DFT results

Sc4AlGaN6 (Cmmm)
functional: revTPSS
average electron effective mass: 0.23 mₑ

ScCu3In2O6 (C2/m)
functional: GGA-PBEsol
average electron effective mass: 0.63 mₑ

Zn2SiGeP4 (I-4)
functional: r²SCAN
average electron effective mass: 0.48 mₑ

In2TeS (Pmn21)
functional: LAK
remark: doubtful: the k-points may have missed a band edge, or a crossing of bands
average electron effective mass: 0.28 mₑ

BiSbTe3 (P2/m)
functional: PBE+D3
remark: doubtful: the gap is so narrow that the bands may be inverted
average electron effective mass: 0.09 mₑ

K5BaSrSb3 (I-4m2)
functional: r²SCAN
average electron effective mass: 0.21 mₑ

LiO4I (I41/a), 2D form, 5-layer slab
functional: PBE+D3(BJ)
average electron effective mass: 0.66 mₑ

HgGaAlO4 (R3m)
functional: GGA-PBEsol
average electron effective mass: 0.18 mₑ

Y3In2Al2GaN8 (Cm)
functional: GGA-PBE
average electron effective mass: 0.50 mₑ

B1 rubidium fluoride
functional: LDA
average electron effective mass: 0.44 mₑ

Mg2TiSiO6 (R3)
functional: GGA-PBEsol
remark: doubtful
average electron effective mass: 5.44 mₑ

SnBiSbTe4 (R3m)
functional: rev-vdW-DF2
remark: doubtful: the gap is so narrow that the bands may be inverted
average electron effective mass: 0.11 mₑ

Ta2NbVO10 (Pm)
functional: GGA-PBE
remark: doubtful
average electron effective mass: 1.82 mₑ

delta-gallium(II) selenide (P63mc), 2D form, 1-layer-thick film
functional: GLLB-SC
average electron effective mass: 0.17 mₑ

InGaSe2 (P-3m1)
functional: revPBE+D3(BJ)
average electron effective mass: 0.09 mₑ

Cs2PO3F (cesium monofluorophosphate) (Pnma)
functional: GGA-PBEsol
average electron effective mass: 0.43 mₑ

HfPbSi4N8 (P1)
functional: GFN1-xTB (tight binding)
average electron effective mass: 1.16 mₑ

LiGaS2 (lithium gallium sulfide) (Pmn21)
functional: AM05
average electron effective mass: 0.32 mₑ

In2Al4AsP5 (P3m1)
functional: GGA-PBEsol
average electron effective mass: 0.40 mₑ

Bi3SbTe6 (Pm)
functional: r²SCAN+D3(BJ)
average electron effective mass: 0.12 mₑ

Y2TaNbO8 (P1)
functional: GGA-PBE
average electron effective mass: 1.49 mₑ

Ti2Pt2GeSi (R3m)
functional: AM05
average electron effective mass: 0.55 mₑ

ZrSn3S8 (P-3m1)
functional: r²SCAN+D3(BJ)
average electron effective mass: 0.57 mₑ

K2ZnS2O6 (R-3m)
functional: GGA-PBEsol
average electron effective mass: 0.53 mₑ